| Crystal | Case | Method | Remark | Calculated electronic band gap [eV] |
|---|---|---|---|---|
| HfPtSe₂Te₂ | 2D form | PBE | doubtful: the gap is so narrow that the bands may be crossed or inverted | 0.09 |